formula; symmetry; method; result
ZrBaAs2; #166; r2SCAN+rVV10; "ε2^inter(3 eV) 8.6; ε2^inter(5 eV) 9.9"
AgPd2Mo; #123; r²SCAN; "ε2^inter(0.5 eV) 71; ε2^inter(0.75 eV) 54; ε2^inter(1 eV) 41; ε2^inter(1.25 eV) 35; ε2^inter(1.5 eV) 27; ε2^inter(2 eV) 25"
ZnNiYSi2; #119; r²SCAN; "ε2^inter(0.5 eV) 3.7; ε2^inter(0.75 eV) 45; ε2^inter(1 eV) 27; ε2^inter(1.25 eV) 19; ε2^inter(1.5 eV) 25; ε2^inter(2 eV) 15"
Al2Cu2Ba; #139; r²SCAN; "ε2^inter(0.5 eV) 19; ε2^inter(0.75 eV) 23; ε2^inter(1 eV) 36; ε2^inter(1.25 eV) 23; ε2^inter(1.5 eV) 20; ε2^inter(2 eV) 19"